Simulation summary

Crystal	Symmetry	Functional	Remark	Net moment [μB/atom]
PbS	P4/mnc, tetragonal	r²SCAN+rVV10	-	0.00
Cs3Ti8O16	C2/m	DFT-r2SCAN	the magnetic order is undecided	0.00
Hf$_{20}$CsC$_{16}$Sb$_8$	P$\bar{3}$m1, trigonal	r²SCAN+rVV10	-	0.00
AlZn$_2$CuS$_4$	Pmn2$_1$, orthorhombic	DFT-r2SCAN	-	0.00
Al$_{12}$Ba$_7$LiKO$_{24}$Te	R3m, rhombohedral	DFT-r2SCAN	-	0.00
ZrCoBi	F-43m	DFT-r2SCAN	-	0.00
Mg$_8$TeO$_{32}$S$_7$	Cm, monoclinic	r²SCAN0	-	0.00
Co$_4$NbZr$_2$Ge$_2$Si$_2$	Immm, orthorhombic	DFT-r2SCAN	-	0.26